Simulation summary

Crystal & Symmetry & System & Method & Remark & Result \\
\hline
Pt$_{2}$Ir & Immm & - & r2SCAN meta-GGA & without LO-TO splitting & top zone-centre optical mode 162 1/cm \\
BeB$_{2}$C$_{2}$ & Pnnm & - & r2SCAN meta-GGA & - & calculated bandgap energy 1.58 eV \\
PbCl$_{4}$ (lead(IV) chloride) & I$\bar{4}$2m & at 6 GPa & PET-OMat-S+D3(BJ) (machine-learned potential) & without LO-TO splitting & top zone-centre optical mode 350 1/cm \\
Bi$_{2}$OTe$_{2}$ & Cmc2$_{1}$ & - & mBEEF & - & average volume per atom 30.2 Å³/atom \\